First-principles data

Calculations on Pb substituting for Si in orthorhombic PtSi (Pnma) (25% Pb) with PBEsol yield a cell parameter a of 5.839 Å, a unit-cell parameter b of 3.659 Å, a c lattice constant of 6.250 Å, a mean distance between the dopant and its 8 nearest neighbours of 2.889 Å and a change in cell volume per atom of 12.07 %.

With PBEsol, we obtain for monoclinic CdZnS2 (Cm, #8) a cell parameter a of 6.818 Å, a unit-cell parameter b of 3.939 Å, a c lattice constant of 13.07 Å, a mass density of 4.578 g/cc, a mean nearest-neighbour distance of 2.390 Å and an average bond length from S to its 4 closest atoms of 2.428 Å.

With r2SCAN, we obtain for tetragonal Y2ZrInC (P4/mmm, #123) a cell parameter a of 4.879 Å and a c lattice constant of 4.626 Å.

Calculations on Mg2RhAu (P4/mmm) with r2SCAN yield a cell parameter a of 3.239 Å and a c lattice constant of 6.069 Å.

With r2SCAN, we obtain for an aluminum-for-germanium substitution (Al_Ge) in orthorhombic Ca2GeS4 (Ama2, #40) (1 in 4) a cell parameter a of 9.475 Å, a unit-cell parameter b of 9.892 Å, a c lattice constant of 6.915 Å, a mean distance between the dopant and its 4 nearest neighbours of 2.252 Å and a change in cell volume per atom of -0.518 %.

Calculations on a gallium-for-tin substitution (Ga_Sn) (site 1 of 2) in tetragonal MoPd12Sn3 (P4/mmm, #123) (1 in 6) with r2SCAN yield a cell parameter a of 3.963 Å, a c lattice constant of 15.88 Å, a mean distance between the dopant and its 12 nearest neighbours of 2.785 Å and a change in cell volume per atom of -1.027 %.

Calculations on K2NiF4-type dicalcium silicate with HSE06 yield a cell parameter a of 3.569 Å and a c lattice constant of 11.65 Å. In experiments on Ca2SiO4 (I4/mmm), a = 3.564, c = 11.66 Å (K2NiF4 type, synthesized at 22-26 GPa, powder X-ray diffraction).

With r2SCAN, we obtain for an arsenic-for-silicon substitution (As_Si) in tetragonal LaCu2GeSi (I4mm, #107) (1 in 5) a cell parameter a of 4.188 Å, a c lattice constant of 10.07 Å, a mean distance between the dopant and its 5 nearest neighbours of 2.552 Å and a change in cell volume per atom of 0.686 %.